First-principles data

r2SCAN predicts that Ru2Sm3Ge4 (C2/m) has a shear modulus μ of 53 GPa and an elastic modulus (E) of 136 GPa. r2SCAN+rVV10 predicts that NbHg7Tl16Te16 (P1) has a shear modulus μ of 7 GPa and an elastic modulus (E) of 19 GPa.